hydroxyl-terminated monoclinic HfO2(-111) with 2.3 terminal and 2.3 bridged OH per nm², band of the antisymmetric C-F stretch of CF bonded to C and two F (the lower in wavenumber of 2 such; one mode per cell) at the reacting site after the step OH* + CF3COOH → O2CCF3* + H2O, in-plane cell area of 1.3 nm² by rev-vdW-DF2 (remark: not checked against measurements; the product may have lower forms) -> absolute IR intensity A per cell (E-field perpendicular to the surface) 3.8 km/mol
TiN(111), with a full layer of O in the places of the next N, and H on one O in three, band of the O-H stretch of OH bonded to three Ti (one mode per cell) at the reacting site before the step O-H* + SiMe3(NMe2) → O-SiMe3* + HNMe2, 0.9 nm² cell by PBEsol (remark: not checked against measurements; an idealized termination) -> absolute IR intensity A per cell (E-field perpendicular to the surface) 42 km/mol
(0001)-oriented β-Si3N4 with 6.0 NH2 and 6.0 NH surface species per nm², band of the rock of CH2 bonded to two C (the higher in wavenumber of 2 such; one mode per cell) at the reacting site after the step Ru(chd)(CO)3 → Ru(chd)(CO)2* + CO (chd = 1,3-cyclohexadiene), in-plane cell area of 1.5 nm² by PBEsol (remark: not checked against measurements; the product may have lower forms) -> absolute IR intensity A per cell (E-field perpendicular to the surface) 0.0 km/mol
amorphous InGaZnO4 slab bearing 6.9 OH per square nanometer of surface, band of the O-H stretch of OH bonded to Ga (one mode per cell) at the reacting site after the step O-H* + O-AlCl2* → (O)2AlCl* + HCl (earlier: AlCl3 monomer binds at O-H and loses Cl as HCl), in-plane cell area of 1.2 nm² by PBEsol (remark: not checked against measurements; one small patch, and a learned potential made the glass; other bonds also changed, which the equation doesn't show; the product may have lower forms) -> absolute IR intensity A per cell (E-field perpendicular to the surface) 12 km/mol
hydroxylated (0001) surface of α-Al2O3 at a bridging OH coverage of 15.3 nm⁻², band of the bend of OH bonded to two Al (mixed with the Mo-O stretch of O bonded to Al and Mo; the 2nd highest in wavenumber of 4 such; one mode per cell) at the reacting site after the step O-H* + MoCl5 → O-MoCl4* + HCl, in-plane cell area of 1.4 nm² by rev-vdW-DF2 (remark: not checked against measurements; the product may have lower forms) -> absolute IR intensity A per cell (E-field perpendicular to the surface) 30 km/mol
bare Ru(0001), band of the symmetric W-F stretch of F bonded to Ru and W (one mode per cell) at the reacting site before the step WF5* → WF4* + F* (earlier: WF6 dissociates at its bond to F), 1.0 nm² cell by PBEsol (remark: not checked against measurements) -> absolute IR intensity A per cell (E-field perpendicular to the surface) 5.2 km/mol
α-cristobalite SiO2(101) slab bearing 4.9 single silanols (≡Si-OH) per square nanometer of surface, band of the Si-O stretch of OH bonded to Si (2 modes per cell) at the reacting site after the step O-HfBr3* + NH3 → O-HfBr2(NH2)* + HBr (earlier: HfBr4 binds at O-H and loses Br as HBr), in-plane cell area of 1.6 nm² by r2SCAN+rVV10 (remark: not checked against measurements; the product may have lower forms) -> absolute IR intensity A per cell (E-field perpendicular to the surface) 55 km/mol
clean p(2×2)-reconstructed Si(100) surface with asymmetric dimers, band of the umbrella of CH3 bonded to N (4 modes per cell) at the reacting site after the step Hf(NEtMe)4 → Hf(NEtMe)3* + NEtMe*, in-plane cell area of 1.2 nm² by PBEsol (remark: not checked against measurements; the product may have lower forms) -> absolute IR intensity A per cell (E-field perpendicular to the surface) 1.9 km/mol
adsorbate-free Mo(110), band of the antisymmetric deformation of CH3 bonded to three Mo (mixed with the umbrella of CH3 bonded to three Mo; the lower in wavenumber of 2 such; one mode per cell) at the reacting site after the step GaMe3 → GaMe2* + Me*, in-plane cell area of 1.1 nm² by PBEsol (remark: not checked against measurements; the product may have lower forms) -> absolute IR intensity A per cell (E-field perpendicular to the surface) 5.1 km/mol
adsorbate-free Ir(111), band of the Al-C stretch of CH3 bonded to Al (mixed with the rock of CH3 bonded to Al; one mode per cell) at the reacting site before the step Cl* + AlMe2* → AlMe2Cl (earlier: AlMe2Cl monomer dissociates at its bond to Cl), in-plane cell area of 1.0 nm² by rev-vdW-DF2 (remark: not checked against measurements) -> absolute IR intensity A per cell (E-field perpendicular to the surface) 10 km/mol
clean (2 × 1) Ge(001) surface, band of the symmetric B-H stretch of BH2 bonded to two Ge (one mode per cell) at the reacting site after the step BH3(g) → BH2* + H* (at the two atoms of one dimer (bare Ge and bare Ge)), in-plane cell area of 2.6 nm² by r2SCAN+rVV10 (remark: not checked against measurements; other bonds also changed, which the equation doesn't show; the product may have lower forms) -> absolute IR intensity A per cell (E-field perpendicular to the surface) 17 km/mol